Compound & Space group & System & Method & Remark & Result \\
\hline
hydroxylated monoclinic ZrO$_{2}$($\bar{1}$11) with 4.5 bridging OH/nm² & - & reaction O-Zr(C5H5)(NMe2)2* → O-ZrH(C5H5)(NMe2)* + MeN=CH2 (β-hydride elimination; following O-H* + ZrCp(NMe2)3 → O-Zr(C5H5)(NMe2)2* + HNMe2; the grafted Zr is bonded to two O of the surface), surface supercell of 1.33 nm² & r2SCAN+rVV10 & - & r(Zr-H), bond formed, in the product geometry 1.95 Å \\
perovskite BaTiO3 with 1 Cd for Ba in 8 formula units & - & stress-free, space group Cm, pseudocubic axes a ≤ b ≤ c & r2SCAN+rVV10 & not checked against measurements; functionals give different space groups & lattice parameter along the a axis 3.950 Å; unit-cell edge length b 3.950 Å; c-axis lattice constant 4.076 Å; V$_{cell}$/Z 63.58 Å^3; mean interoctahedral B–X–B bond angle 171.9 °; max(abs(α − 90°), abs(β − 90°), abs(γ − 90°)) 0.2 ° \\
a-TiO$_{2}$ & - & reaction Ti-O + CH3OH → Ti-OCH3 + H-O of one molecule with one Ti-O bond, before the molecule arrives at one representative 1.96 Å Ti–O bond, attacked Ti coordinated by 6 O, leaving O by 3 Ti at 99° and 102° to that bond & r2SCAN+rVV10 & a learned potential made the glass & Bader charge on the attacked Ti atom 2.30 e; Bader charge of the leaving oxygen -1.17 e \\
diamond cubic Si & Fd-3m & In on Si's site next to S on Si's site, charge 0, spin 1/2, about C3v symmetry, nucleus: Si with 3 Si at 2.34 to 2.35 Å and 1 S at 2.39 Å, with the most spin, mean of 3 alike & PBEsol on HSE06 geometries & probably depends on the cell's size & net unpaired spin inside the atomic Voronoi polyhedron 0.093 electrons \\
Al(CH3CH(CH2)CH3)2(EtCp) adsorbed on Al-terminated Ni2Al3(10-11) & - & - & rev-vdW-DF2 & an adsorbate's ring lies on the surface, and has nearly left its metal & shortest bond from adsorbate Al to surface Al 2.69 Å; smallest bond length between C of the adsorbate and Al of the surface 2.07 Å; max. Al-C bond length (adsorbate) 2.35 Å; longest C-C bond length in the adsorbate 1.57 Å \\
hydroxylated α-Al$_{2}$O$_{3}$(0001) surface with 15.3 nm⁻² of bridging OH & - & reaction O-H* + SnMe(NMe2)3 → O-SnMe(NMe2)2* + HNMe2 (first ligand exchange), simulation cell of area 1.37 nm² & rev-vdW-DF2//r2SCAN+rVV10 & r2SCAN+rVV10 missed its lab check on barriers & E(TS) − E(adsorbed reactants) 0.70 eV; TS energy relative to isolated reactants -0.36 eV; reverse energy barrier from the product state before desorption 0.02 eV \\
bare Ru(0001) surface & - & band of the antisymmetric C-H stretch of CH3 bonded to three Ru (one mode per cell) at the reacting site after the step AlMe2(OiPr) → AlMe(OiPr)* + Me*, simulation cell of 1.0 nm² & GGA-PBEsol & such values missed their lab check in r2SCAN+rVV10; the product may have lower forms & harm. freq. 2753 1/cm \\
bare Cu(111) surface & - & band of the bend of CH bonded to two C (mixed with the bend of CH bonded to two C and Cu; bend of NH bonded to C and two Cu; the 2nd highest in wavenumber of 8 such; one mode per cell) at the reacting site after the step aniline → NHPh* + H* (aniline dissociates at a bond to H), simulation cell of 0.9 nm² & r2SCAN+rVV10 & the product may have lower forms & assigned motion's contribution to the vibrational band 43 % \\